Computed values

At the r2SCAN-D4//ωB97X-D3(BJ) level, the gas-phase reaction HfI4 + Si(OH)(OSiH3)3 → Hf(OH)I3 + SiI(OSiH3)3 (second reactant: a molecular model of a lone silanol; surface modeled: silica) (remark: not checked against measurements; another of the model's groups binds in the highest saddle, which may lie too low) shows a 298 K activation enthalpy for the singlet channel measured from the separated-reactant asymptote of 35.2 kJ mol⁻¹.

According to detailed balance with unit sticking on r2SCAN+rVV10//rev-vdW-DF2, SiI<sub>3</sub>OC(CH<sub>3</sub>)(CHC(CH<sub>3</sub>)(O))* on mixed Co/Si-terminated CoSi<sub>2</sub>(110) (remark: the same calculation in rev-vdW-DF2 missed its lab check on binding energies; a lower, chelated state may have been missed) has a log10 k<sub>des</sub> (s⁻¹) at 200 °C of -6.6, a log10 k<sub>des</sub> (s⁻¹) at 300 °C of -1.9 and a log10 k<sub>des</sub> (s⁻¹) at 400 °C of 1.4.

At the DFT (r2SCAN) level, beryllium incorporated on the zirconium sublattice (Be<sub>Zr</sub>) in m-zirconia (charge -2, atom: O with 3 Zr at 2.06 to 2.15 Å, 2.4 Å from the defect) shows a ground-state q<sub>Bader</sub>(O) of -1.32 e and a Δq<sub>Bader</sub>(O) relative to the pristine bulk of 0.04 e.

According to RPBE//r2SCAN+rVV10, the reaction H2S(g) → S(surface) + H2(g) on S-adsorbed RuAl(110) (θ = 16.0 S/nm², initially adsorbate-free surface) (1.00 nm² cell) (remark: r2SCAN+rVV10 missed its lab check; a rebuilt layer, which a real surface needn't reach; r2SCAN+rVV10's magnetism here may be an artefact) has a ΔE<sub>r</sub> averaged over coverage from 0 to this value of -0.70 eV.

According to ωB97M-V/SMD//B3LYP-D4 with 12 explicit outer waters, aqueous-phase [YF<sub>4</sub>(H<sub>2</sub>O)<sub>3</sub>]− (capped trigonal prismatic, singlet) has a total intrinsic atomic orbital (IAO) charge on the outer waters of -0.24 e.

At the r2SCAN+rVV10 level, Ca/Hf co-substituted wurtzite AlN with cation-site fractions of 12.5% Ca and 12.5% Hf (stress-free, one quasi-random Al36Ca6Hf6N48 cell, single domain) shows a clamped-ion piezoelectric stress constant e33 of -0.46 C m⁻², an e33 (internal-strain contribution) of 2.40 C m⁻² and a clamped-ion C33 of 396 GPa.

At the r2SCAN+rVV10 level, a single Mn adatom on free-standing monolayer h-BN with an H-terminated six-atom ring vacancy (6 rim atoms, one H each) (where it lands) (remark: this method missed its lab check) shows a perpendicular distance from the mid-plane of the sheet of 2.89 Å.

At the r2SCAN ΔSCF on r2SCAN+rVV10 geometries level, a Br atom (bonded to 3 Cu of the surface; one of 2 alike) of reacted GeBr4 (split into Br2Ge (on Cu) and 2 × Br (on Cu)) on bare Cu(111) (coverage 1.14 per nm²) (remark: not checked against measurements; other products may be lower) shows a ΔBE(Br 3d5/2) vs. Br bonded to Ge in GeBr<sub>4</sub>(g) (adsorbate-free surface work function Φ added) of -2.85 eV, a Br 3d5/2 initial-state shift vs. Ge-bound Br in GeBr<sub>4</sub>(g), adsorbate-free surface work function added of -0.20 eV and a final-state contribution to the Br 3d5/2 core-level shift relative to Br bonded to Ge in gas-phase GeBr<sub>4</sub>, with the work function of the adsorbate-free surface added of -2.65 eV.

At the DD-PBE0 level, an interstitial H2O (molecular or as 2 OH) in low-density amorphous InGaZnO<sub>4</sub> (ρ = 4.75 g/cm³) (mean over sites beside voids, Fermi level at the conduction band minimum, against water vapour) (remark: a learned potential made the glass; not checked against measurements, and a related check on crystals missed; without dispersion) shows a formation energy (charge 0, as two hydroxyls) of -1.50 eV and a formation energy (charge 0, as a whole molecule) of -1.01 eV.

At the ωB97M-V//ωB97X-D3(BJ) level, the gas-phase dissociation TiCl3(acac) → TiCl2(acac) + Cl (acac: acetylacetonato) (remark: not checked against measurements) shows a 0 K bond dissociation energy of 2.86 eV.

At the PBEsol ΔSCF on r2SCAN+rVV10 geometries level, a C atom (bonded to 3 H and In; one of 3 alike) of intact adsorbed InMe3 on amorphous HfO<sub>2</sub> with a surface OH density of 6.7 nm⁻² (coverage 0.84 per nm²) (remark: its lab check passed, but had no case like this; one small patch, and a learned potential made the glass) shows a binding energy E<sub>b</sub> of the carbon 1s level with respect to the vacuum level of the surface without adsorbates (calibrated to one measured line) of 287.36 eV.

According to ωB97M-V/SMD//B3LYP-D4, the aqueous cleavage of the Si-Si bond of Si(OH)-Si under the dimer of a nine-atom cage cut from Si(100) and capped with H (a cluster model of silicon) by water (3 further explicit waters, in pure water, direct path with no adduct) (remark: this method missed its lab check) has an electronic energy of the reactant complex relative to the isolated reactants of -36.4 kJ mol⁻¹, an electronic energy of the first transition state relative to the separated reactants (Si-O forms, Si-Si breaks and H transfer) of 40.8 kJ/mol, a ΔE<sub>elec</sub> of the intermediate (bond ruptured, new substituent on the central atom) relative to infinitely separated reactants of 32.2 kJ mol⁻¹, an E<sub>el</sub>(TS2, 2 H transfers) − E<sub>el</sub>(separated reactants) of 51.0 kJ mol⁻¹ and a ΔE<sub>el</sub>(separated reactants → product complex) of -116.4 kJ mol⁻¹.